r²SCAN ΔSCF predicts that H at an interstitial site adjacent to H at an interstitial site in zinc-blende GaAs in #216 (charge 0, atom: As with 4 Ga at 2.45 to 2.48 Å, 2.8 Å from the defect) (remark: such values missed their lab check; one k-point can split like atoms by about 0.3 eV) has an As 3d BE shift vs. pristine crystal of -0.04 eV, an initial-state As 3d binding-energy shift with respect to the pristine crystal of -0.03 eV and a screening contribution to the As 3d binding-energy shift with respect to the pristine crystal of -0.01 eV.